## trigonal BaPbOsO6 (P312), neutral Pb interstitial (Pb_i), 27 atoms per supercell
PBEsol+SOC results
remark: doubtful: the moment doesn't fit the electron count, so bands are partly filled on this k-mesh
net spin moment of the cell: 1.795 μB
largest spin moment on one atom: 0.378 μB
largest orbital moment on one atom, in size: 0.077 μB

## orthorhombic RbLiAg2Br4 (I222), substitutional Cd on the Ag site (Cd_Ag), substitution level 1/8
BLYP results
remark: doubtful: the moment doesn't fit the electron count, so bands are partly filled on this k-mesh
net spin moment of the cell: 0.769 μB
largest spin moment on one atom: 0.271 μB

## tetragonal CuZnCr4S8 (I-4m2), neutral S antisite on the Cr site (S_Cr), 28 atoms per supercell
HISS results
net spin moment of the cell: 20 μB
largest spin moment on one atom: 2.947 μB

## monoclinic Ni2V2O7 (C2/m), substitutional Cl on the O site (Cl_O) (2-fold site), substitution level 1/21
r²SCAN results
net spin moment of the cell: 13 μB
largest spin moment on one atom: 1.675 μB

## cubic Ra2FeTaO6 (Fm-3m), neutral vacancy on the Ra sublattice (V_Ra), 40 atoms per supercell
PBEsol results
remark: not the ground state; doubtful: the cell isn't fully relaxed
net spin moment of the cell: 18 μB
largest spin moment on one atom: 3.613 μB

## GaAlPAs (P3m1), Si substituting for P, 1 in 9
r²SCAN results
remark: doubtful
net spin moment of the cell: 0.234 μB
largest spin moment on one atom: 0.019 μB

## scheelite-type YVO4, neutral Y antisite on the vanadium site (Y_V), 24 atoms per supercell
r²SCAN results
net spin moment of the cell: 2 μB
largest spin moment on one atom: 0.528 μB

## tetragonal Sr2MnSi2O7 (P-421m), neutral Cu interstitial defect (Cu_i), 48 atoms per supercell
r2SCAN+rVV10 results
net spin moment of the cell: 19 μB
largest spin moment on one atom: 4.192 μB